- NaBaAs (space group #62): DD-r²SCANH with spin-orbit coupling DD-r²SCANH E_g(min. direct) − E_g(fundamental) 0.00 eV
- Ac2NiO4 (space group #71): r²SCAN+U+rVV10 E_f -2.88 eV/atom
- RbLuHgF6 (space group P-6): r²SCAN D_calc 7.76 g/cm³, energy above the lowest-energy combination of other phases 50 meV/atom, atomization energy per atom 4.33 eV/atom
- Mn2Co4GeSi (space group #123): GGA-PBE V/N 11.5 Å³ per atom